First-principles data

CoO(OH)·H$_2$O in Cm
functional: r²SCAN+rVV10, harmonic
lowest zone-center optical phonon frequency from r2SCAN (imaginary modes shown as negative): -80 1/cm
highest optical phonon frequency at the Gamma point calculated with r2SCAN without LO/TO splitting: 3626 1/cm
lowest cell-doubling phonon frequency (r2SCAN, negative if imaginary): -399 1/cm
softest unstable phonon frequency calculated with the r2SCAN functional (negative, or 0 if there is none): -399 1/cm
phonon cutoff frequency from r2SCAN: 3712 1/cm

CmHfTa$_3$C$_5$ in P2$_1$/m
functional: r²SCAN
ρ$_{calc}$: 13.95 g/cm^3
energy relative to the most stable decomposition products: -6 meV atom⁻¹
energy of cohesion: 7.92 eV atom⁻¹
electronic DOS g(E$_F$): 0.24 per eV per atom

MnAgNaCl$_4$ in P2/m
functional: r²SCAN+U+rVV10
remark: the magnetic order is undecided
largest local moment: 4.51 Bohr magnetons
net magnetization: 0.00 T
energy gain of the FM state over the most stable alternative spin configuration: 0.0 meV per magnetic atom

ScOF in Pca21
functional: HSE06+D3
formation energy: -3.93 eV atom⁻¹

Ca in Im$\bar{3}$m
functional: PBEsol, harmonic
PBEsol frequency of the softest cell-doubling mode (negative values denote imaginary modes): 34 1/cm
most negative phonon frequency (PBEsol, 0 if no imaginary modes): 0 1/cm
ω$_{max}$ (PBEsol phonons): 171 1/cm
centroid of the PBEsol phonon density of states: 111 1/cm
top-to-bottom frequency ratio of the lowest-lying gap in the PBEsol phonon spectrum (1 when there is no gap): 1
E$_{ZPE}$ from PBEsol phonons: 20.7 meV atom⁻¹

HfBaSe$_3$ in Pnma
functional: r²SCAN+rVV10
mean atomic volume: 27.1 Å³ per atom

N$_3$S$_4$Cl in P2$_1$/m
functional: r²SCAN+D4
formation energy: 0.33 eV atom⁻¹

CrK$_2$O$_3$ in Cmc2$_1$
functional: r²SCAN+U
formation energy: -1.99 eV atom⁻¹

Li2HfN2 in P-3m1
functional: r²SCAN
shear modulus μ: 129 GPa
E-modulus: 298 GPa

In$_3$KS$_4$ in Cm
functional: HSE
theoretical band gap E$_g$: 2.39 eV

Ir$_2$MnS$_4$ in Fd$\bar{3}$m
functional: r²SCAN
theoretical band gap E$_g$: 1.08 eV

NaK$_2$BP$_2$ in C2/m
functional: r²SCAN
net magnetic moment μ: 0.00 μ_B/atom

KMn2InTe4 in I-42m
functional: r²SCAN+rVV10
largest local moment: 4.39 Bohr magnetons
net magnetization: 0.00 T
energy gain of the FM state over the most stable alternative spin configuration: -38 meV per magnetic atom

VCuRb$_2$Cl$_6$ in C2/m
functional: r²SCAN+rVV10
ρ$_{calc}$: 3.40 g/cm^3
energy relative to the most stable decomposition products: 0 meV atom⁻¹
energy of cohesion: 3.64 eV atom⁻¹

Li3Mn4O7 in R3
functional: r²SCAN+U
net magnetic moment μ: 1.21 μ_B/atom

scheelite-type CrYO$_4$, bands: r2scan, kelvin: 600
functional: r²SCAN+DMFT on the frontier bands at 600 K, paramagnetic
band gap in the paramagnetic state (frontier-band DMFT): 2.3 eV
screened local moment along a single axis in paramagnetic frontier-band DMFT: 1 Bohr magnetons
instantaneous local magnetic moment along one axis from DMFT on the frontier bands: 1 Bohr magnetons